First-principles data

* adsorbed Al4 cluster on the basal plane of monolayer 1T-SnS2, unreacted with the surface: rev-vdW-DF2 (remark: the same calculation in r2SCAN+rVV10 missed its lab check; rests on an intact structure that is metastable against reacting with the surface; the flat form isn't level) E(heaped or upright) − E(flat-lying) 0.67 eV
* a 6-atom Nb cluster on monolayer MoSe2, unreacted with the surface: r2SCAN+rVV10 (remark: this method missed its lab check) E(heaped or upright) − E(flat-lying) -2.57 eV